formula & space group & functional & ΔH$_f$ [eV/atom] \\
\hline
Cu2B2S3Se & C2 & r2SCAN & -0.39 \\